Computed values

ZrTiNb4N6 (C2), at 3 GPa / PET-OMat-S (machine-learned potential) / average volume per atom 10.9 Å^3/atom
TaNb2P3 (Cm), Cm order with 42% unlike pairs / PET-OMat-S (machine-learned potential) / energy difference ΔE with respect to the Cm arrangement having 25% dissimilar-atom pairs 0.842 meV/atom
In2GaNAs2 (Imm2) / PET-OMat-S (machine-learned potential) / compression modulus 65 GPa
MoSbI (P-6m2) / rev-vdW-DF2 / density 7.886 g/cc / mean nearest-neighbour distance 2.792 Å / lattice parameter along the a axis 3.429 Å / c 14.25 Å / avg. NN distance at the Sb site (3 neighbors) 2.775 Å
YAl3Ga2N6 (P3m1), -2.4% biaxial strain in the (0001) plane / hybrid DFT (HSE06) / theoretical direct gap E_g,dir 1.814 eV
TaW (Cmmm) / DFT-PBE / electronic DOS in a window of about ±0.2 eV centered on the Fermi energy 0.754 states/eV per atom / Fermi velocity averaged over the Fermi surface 6.372 10⁵ m/s
Ba3Sr3Mn2N6 (P-6) / DFT-PBEsol / E_form -0.79 eV atom⁻¹
In3AlN4 (R3m) / GFN1-xTB (tight binding) / C44 29.38 GPa / VRH Poisson's ratio 0.322 / Vickers hardness H_V from an empirical formula 4.881 GPa / polycrystalline longitudinal elastic wave velocity v_l 4.724 km s⁻¹ / polycrystalline shear wave velocity 2.421 km s⁻¹ / Debye temperature from elastic constants 319.8 K
Pt3Te2, atomically thin sheet, -1% biaxial strain in its plane / DFT-PBE / frequency of the lowest Γ-point optical mode (negative values denote imaginary frequencies) 23.45 1/cm
ZnSe (P3m1), on the lattice of ZnS / revPBE / directional harmonic mean hole mass ⟨1/m_h*⟩⁻¹ 0.282 mₑ; vs measured: unstrained ZnSe (zincblende, F-43m): hole mass = 0.6 m_e
InAl2N3 (Cc), +1.5% biaxial strain in the (010) plane, other dimensions held / DFT-PBEsol / mean nearest-neighbour distance 1.945 Å / smallest first-neighbour distance of nitrogen 1.885 Å / d_max from N to its first coordination shell 2.190 Å
Ca2Y2CAs2 (P-6m2), +3% shear strain between [0001] and [1-100] / DFT-PBEsol / mean nearest-neighbour distance 2.644 Å / smallest first-neighbour distance of calcium 2.529 Å / d_max from Ca to its first coordination shell 2.530 Å